Computed values

When ordered PbBrI0.5Cl0.5 (Pm) is calculated with rVV10 (remark: doubtful: the cell and its end members may not have kept one structure), the energy of mixing from PbBrI and PbBrCl in the P21/m structure is 20.63 meV/atom.